Calculated properties

At the GGA-PBEsol level, tetragonal CaPdCuGa₂ (I-4m2) shows a bulk modulus of 75 GPa.
According to GGA-PBEsol, NaLiIn2O4 (I-4) has a bulk modulus of 67 GPa.
At the HSE level, hexagonal ScHfN (P-6m2) shows a bulk modulus of 138 GPa.
At the PET-OMat-S (machine-learned potential) level, orthorhombic Mg₄ZnO₅ (Immm) shows a bulk modulus of 153 GPa.
At the MACE-MPA-0 (machine-learned potential) level, tetragonal MgPt₆Ga (P4/mmm) shows a bulk modulus of 189 GPa.
According to GGA-PBEsol, orthorhombic Y₂Rh₂Cu (Immm) has a bulk modulus of 121 GPa.
At the PET-OMat-S (machine-learned potential) level, tetragonal CaIrNiSi₂ (I-4m2) shows a bulk modulus of 119 GPa.
At the GGA-PBEsol level, trigonal Ga₅AlN₂P₄ (P3m1) shows a bulk modulus of 99 GPa.